Simulation summary

| Compound | Case | Functional | Remark | E(+2/0) − EV, with EV of In₀.₅Ga₀.₅As [eV] |
|---|---|---|---|---|
| an O vacancy near the interface of Al2O3 on As-terminated In0.5Ga0.5As(001) | 5.2 Å into the amorphous Al2O3 from interface 1, the upper As-terminated (001) face of In0.5Ga0.5As against Al2O3 | TASK | one site in one model; a lower structure may be missing; the same calculation in HSE06 missed its lab check | 0.80 |